Simulation summary

DFT (r2SCAN) run on Cu3Nb2 (I4/mmm) finished: formation energy = 0.16 eV/atom
AM05 run on SSe2Zn3 (P3m1) (remark: doubtful: it includes the strain energy of another functional's geometry) finished: formation energy = -0.59 eV/atom
DFT (r2SCAN) run on SeTeZr2 (P-6m2) finished: formation energy = -1.19 eV/atom
DFT (r2SCAN) run on MgLa2CoAu (P4/mmm) finished: formation energy = -0.27 eV/atom
hybrid DFT (HSE06) run on FeSbSc (P63mc) (remark: doubtful: it includes the strain energy of another functional's geometry) finished: formation energy = -0.52 eV/atom
rVV10 run on AlFe4U (F-43m) (remark: doubtful) finished: formation energy = -0.11 eV/atom
DFT (r2SCAN) run on CaGa2Po4 (I422) finished: formation energy = -0.58 eV/atom
BEEF-vdW run on Cr2Ir (Fd-3m) finished: formation energy = -0.09 eV/atom
PET-MAD-S 1.6 (machine-learned potential) run on C5Sn4W (P3m1) finished: formation energy = 0.76 eV/atom
DFT (r2SCAN) run on In2PAs (R-3m) finished: formation energy = -0.23 eV/atom
PBEsol+D3 run on Cd2LuO6Sb (C2/m) finished: formation energy = -1.96 eV/atom
r2SCAN+D3(BJ)-ATM run on As3Ba2Pd2Pt2 (I-4m2) finished: formation energy = -0.91 eV/atom